With r2SCAN on HSE06 geometries, we obtain for gallium at the aluminum position paired with gallium at the aluminum position in sapphire (Al<sub>2</sub>O<sub>3</sub>) (charge +1, spin 1/2, about C1 symmetry, nucleus: Al with 6 O at 1.84 to 1.96 Å, 1.91 Å from the atom with the most spin) an aluminum-27 nuclear quadrupole coupling eQV_zz/h of -2.28 MHz and a net spin within the atom's Voronoi cell of -0.005 electrons.
With HSE06 hybrid DFT, we obtain for hafnium at the aluminum position paired with a vacant aluminum site in AlN (charge +1, spin 3/2, about Cs symmetry, nucleus: Al with 4 N at 1.85 to 1.89 Å, 3.82 Å from the atom with the most spin, mean of 2 alike) (remark: the ground state is unsure) an aluminum-27 nuclear quadrupole coupling eQV_zz/h of -5.93 MHz, an EFG asymmetry (V<sub>xx</sub> − V<sub>yy</sub>)/V<sub>zz</sub> of 0.34, a net spin within the atom's Voronoi cell of 0.000 electrons, a N<sub>s</sub>↑ − N<sub>s</sub>↓ in the atom's PAW sphere of -0.003 electrons, an atomic p spin population ρ<sub>p</sub> (PAW sphere) of -0.004 electrons and an atomic d spin population ρ<sub>d</sub> (PAW sphere) of 0.004 electrons.